Calculated properties

Calculations on Bi4Pt3Te2 [P31m] with r2SCAN+rVV10 yield an absorption of a small sphere in water (400 to 700 nm) of 14 μm²/μm³ and an absorption of a small sphere in water (700 to 1350 nm) of 4.6 μm²/μm³.